Compound & Space group & System & Method & Remark & Result \\
\hline
rhombohedral InGa3AlP5 & R3m, No. 160 & in the InGa3AlAs5 lattice & DFT (r2SCAN) & - & theoretical E_gap 0.97 eV \\
cubic AuCaBi & F-43m, No. 216 & - & MS0 & - & density of electronic states g(E) within roughly 0.2 eV on either side of the Fermi level 0.116 states/eV per atom \\
BaSr3Al8 & P3m1 & - & DFT-PBEsol & - & average volume per atom 23.5 A^3/atom \\
rhombohedral ZnSnSe3 & R-3, No. 148 & - & SevenNet-0 (machine-learned potential) & - & single-crystal elastic constant C44 1.87 GPa; ν (Hill average) 0.300 \\
tetragonal CuInGeS4 & I-4, No. 82 & in the CuInSiS4 lattice & DFT (r2SCAN) & without LO-TO splitting & maximum zone-center phonon frequency (no LO-TO splitting) 395 cm^-1 \\
trigonal TiNbNi2Zn2 & P-3m1, No. 164 & - & DFT-PBEsol & - & formation enthalpy -0.31 eV/atom \\
orthorhombic Nb8AsP7 & Cmm2, No. 35 & ε_biax = +1.6% in the (010) plane, all other strains zero & MACE-MPA-0 (machine-learned potential) & - & lowest zone-centre optic mode frequency (negative when imaginary) 80.24 cm^-1 \\
Hg2Be2SSe3 & P3m1 & on the lattice of Cd2Be2SSe3 & DFT-PBEsol & doubtful: the gap is so narrow that the bands may be crossed or inverted & theoretical minimum direct band gap 0.129 eV \\